{"compound": "cubic ScAl3N4", "space_group": "P-43m", "method": "RPA@r2SCAN", "enthalpy of mixing ΔH_mix from the F-43m end members AlN and ScN [meV per atom]": 95.23}